First-principles data

## P63/mmc Cd(0001) on Ia-3 Lu2O3(110)
r2SCAN+rVV10 with HSE06 band edges results
remark: this method failed a lab check: a barrier's change between two metals on one substrate
electron injection barrier: 2.30 eV
hole injection barrier: 3.42 eV

## zinc telluride in F-43m
r2SCAN+rVV10 results
energy released on reaction with solid magnesium: 0.99 eV per Mg atom
weight gain in the first step of magnesium uptake: 12.6 %

## InOBr on BiOBr
r2SCAN+rVV10 results
areal binding energy: 9.72 meV Å⁻²
interlayer spacing: 3.51 angstrom
interface dipole Δ: 0.0106 eV

## I4/mcm CuAl2(211) on Fm-3m Cu(110), fit 3
r2SCAN+rVV10 results
work of interfacial separation: 3.02 J/m2
shortest interatomic distance across the interface: 2.33 angstrom
interfacial contact potential: -0.350 eV

## Ca3Hg in Pnma
DFT-r2SCAN results
energy liberated by reaction with solid Al: 0.56 eV per Al atom
weight gain in the first step of aluminum uptake: 3.2 %

## TiMo5 in C2/m, (010) face
DFT-r2SCAN results
WF: 4.54 eV

## R-3m RbLaSe2(0001)/F-43m GaAs(111)A stack, lattice match 3
r2SCAN+rVV10 results
work of interfacial separation: 0.195 J/m2
shortest interatomic distance across the interface: 3.36 angstrom
interface dipole Δ: -1.15 eV

## Im-3m Na(110)/Pna21 BiInO3(010) stack
r2SCAN+rVV10 results
shortest interatomic distance across the interface: 2.25 angstrom
interface dipole Δ: -1.07 eV